Calculated properties

[r²SCAN] underdense amorphous InGaZnO4 of density 4.75 g/cm³, Ga atom (neighbours O at 1.86, 1.87, 1.88 and 1.88 Å; nearest metal Ga at 2.68 Å; 2.51 Å from the defect) at an O vacancy (charge +2; the missing O was bonded to 2 Ga and 1 Zn; nearest metals Ga at 2.5 Å, Ga at 2.9 Å, Zn at 3.0 Å, Ga at 3.6 Å and In at 3.8 Å) (remark: not checked against measurements; a learned potential made the glass; without the cell's charged background, about 0.2 eV higher per unit of positive charge; with the core hole its sign may differ): initial-state Ga 1s core-level binding energy shift relative to the Ga average in the defect-free film = 0.71 eV, Ga 1s BE shift (initial state only, same atom, defective minus pristine) = 1.04 eV